DFT results

- hydroxylated α-cristobalite SiO₂(101) surface with a single-silanol density of 4.9 OH/nm², etch step (*O)2SiF2 + HCl(g) + H2O(g) → (*O)SiClF2 + *OH + H2O(g) (HCl breaking the Si-O back bond, with H2O as the proton's relay; once the site has reacted with 1 HF), 1.63 nm² slab cell: ωB97M-V//r²SCAN+rVV10 with a CCSD(T) cluster correction (remark: r2SCAN+rVV10 missed its lab check on barriers; a higher saddle may lie on the way; the saddle covers only a later part of the step; the saddle covers only part of the step) activation barrier from the start of the path 1.09 eV, apparent activation barrier relative to the separated reactants 0.40 eV, reverse barrier height referenced to the adsorbed products 0.57 eV
- H-passivated Si(110) with a single H bonded to every outermost Si atom, reaction SiH3Me → SiH2Me* + H* (opening one of the surface's Si-Si bonds; SiH3Me = methylsilane), in-plane cell area 1.25 nm²: rev-vdW-DF2//r²SCAN+rVV10 (remark: r2SCAN+rVV10 missed its lab check on barriers) barrier height measured from the adsorbed state 2.48 eV, ΔETS (vs. separated reactants) 2.27 eV